formula & system & method & remark & result \\
\hline
amorphous mixed oxide of indium, gallium and zinc in the atomic proportions 2:1:2 & O atom (of a hydroxyl; neighbours Ga at 1.96 Å (which has 5 O), In at 2.25 Å (6 O), In at 2.43 Å (5 O); H at 0.991 Å; 0.99 Å from the defect) at interstitial H (charge -1; as a hydroxyl; nearest metals Ga at 2.3 Å, In at 2.4 Å, In at 2.6 Å, Zn at 2.7 Å and In at 2.9 Å) & LAK ΔSCF on r²SCAN geometries & a learned potential made the glass; metals trap two of the electrons, and in HSE06 such forms are almost never as stable as charge +1; without the cell's charged background, about 0.2 eV higher per unit of positive charge & O 1s core-level binding energy shift relative to the O average in the defect-free film 1.33 eV \\
(001)-oriented polar orthorhombic Hf$_{0.5}$Zr$_{0.5}$O$_{2}$ (space group Pca2_1) between short-circuited titanium-terminated TiN(111) electrodes & 8 cation planes thick, ordered alloy, rock-salt TiN strained to fit the film, abrupt single-domain model, polarization counted from cubic fluorite, polarized from bottom to top, with one O vacancy between cation planes 7 and 8 from the bottom, on a site that is fourfold in the bulk, one per 79 Å², neutral cell & RPBE on r²SCAN+rVV10 geometries & not checked against measurements; the film became distorted at an interface & energy of vacancy formation (uncorrected, O$_{2}$ reservoir at 0 K) 4.84 eV \\
gas-phase dissociative electron attachment e⁻ + SeMe(vinyl) → Se(vinyl)⁻ + CH3 & - & ωB97M-V//ωB97X-D3(BJ) & not checked against measurements & thermochemical reaction threshold ΔE(0 K) 0.57 eV \\
SiH$_{2}$I$_{2}$ adsorbed on the (0001) face of β-Si$_{3}$N$_{4}$ carrying 6.0 × 10¹⁴ cm⁻² NH$_{2}$ and 6.0 × 10¹⁴ cm⁻² NH & molecularly adsorbed at 0.67 per nm² & r²SCAN+rVV10 & - & distortion energy of the surface on adsorption 0.50 eV; molecular deformation energy on adsorption 1.11 eV; interaction energy between the distorted adsorbate and distorted surface -2.29 eV; non-local van der Waals contribution to the adsorption energy -0.34 eV; change in vibrational zero-point energy (ZPE) due to adsorption 0.05 eV; highest normal-mode wavenumber of the adsorbate in the harmonic approximation 2251 cm⁻¹ \\